| compound | symmetry | functional | volume per atom [Å^3/atom] |
|---|---|---|---|
| NaCsSeO4 | No. 82 | DFT-PBEsol | 23 |